compound; symmetry; case; method; remark; result
SrThI6; R-3; -; r2SCAN0; -; volume per atom 47.3 Å³ per atom
NbZrCN; Pmm2, orthorhombic; -; DFT (r2SCAN); -; electronic density of states near the Fermi level (within about 0.2 eV) 0.221 states/eV per atom
Ba2Fe2OS2F2; I4/mmm, tetragonal; -; DFT (r2SCAN); without LO-TO splitting; highest-frequency Γ mode without LO–TO splitting 443 1/cm
NbCoGa2; P4/mmm, tetragonal; [100] axis strained uniaxially by -1%; DFT (PBEsol); -; "electronic density of states near the Fermi level (within about 0.2 eV) 0.528 states/eV per atom; average Fermi velocity 3.963 10⁵ m/s; spin polarisation near the Fermi level 17.82 %; largest local magnetic moment (spin contribution) 0.338 Bohr magnetons; E(ε) − E(0) 0.757 meV/atom; tension-positive uniaxial stress -1.704 GPa"
W2VSi2; P4/mbm; -; DFT (r2SCAN); -; electron-phonon resistivity at 300 K 86.7 μΩ-cm
Ti3ZnC2 MAX phase; -; -; hybrid DFT (HSE06); -; compression modulus 157 GPa
Sn3Si6C; Imm2, orthorhombic; -; DFT (PBEsol); without LO-TO splitting; highest-frequency Γ mode without LO–TO splitting 485 1/cm
SrPtWO6; P312, trigonal; constrained to the BaPtWO6 lattice; DFT (LDA); -; theoretical smallest valence-to-conduction band gap at the same k-point 1.883 eV
ordered MgS0.8Te0.2; I-4m2, tetragonal; (001) in-plane biaxial strain of -1%; DFT (PBEsol); -; theoretical bandgap energy 1.50 eV
TiRuRhIn; F-43m, cubic; -; revTPSS; -; electronic density of states near the Fermi level (within about 0.2 eV) 0.145 states/eV per atom
epsilon-dititanium nitride; -; -3% (110) biaxial strain, out-of-plane dimension fixed; DFT (r2SCAN); -; lowest zone-centre optic mode frequency (negative when imaginary) 53.71 1/cm
ordered AgBr0.2I0.8; I4/mmm, tetragonal; -; HLE17; -; theoretical smallest valence-to-conduction band gap at the same k-point 3.177 eV